compound; system; theory; remark; result
clean β2(2×4) reconstruction of InAs(001); reaction PH2C(CH3)3(g) → PHC(CH3)3* + H* (dissociative adsorption) at the two atoms of one dimer (bare As and bare As), top-layer dimer, 2.96 nm² cell; r²SCAN+rVV10; "not checked against measurements; the adsorbed state is at another site"; adsorption energy before reaction (negative if bound) -1.16 eV
Q³ α-cristobalite SiO2(101) surface (4.9 SiOH nm⁻²); gain peak (mostly the symmetric C-H stretch of CH3 bonded to Al) in the infrared difference spectrum (after less before, reacting groups only, field normal to the surface, 20 cm-1 line width) of the step O-SiMe3* + [AlMe2(OiPr)]2 → O-Al2Me3(OiPr)2* + SiMe4 (earlier: SiMe3(NMe2) binds at O-H and loses NMe2 as HNMe2), 1.6 nm² supercell; r²SCAN+rVV10; "not checked against measurements; the product may have lower forms"; infrared intensity gained (per cell, as that of one line of the same height) 12 km/mol